With HSE06@PBE, we obtain for Na2CO3 [C2/m] (-1% biaxial strain in the (010) plane) a calculated energy gap of 6.15 eV.